Calculated properties

orthorhombic Cu₂Zn₃Ca in Cmmm, No. 65 was studied in MS2 (remark: doubtful: it includes the strain energy of another functional's geometry), where its energy of mixing from CaCu5 and CaZn5 in the P6/mmm structure equals -29.75 meV/atom.